CuNiCo$_{2}$ (#12) by EAM (force field) => alloy formation enthalpy from the R$\bar{3}$m parent compounds Ni$_{3}$Cu and Co$_{3}$Cu 0.887 meV atom⁻¹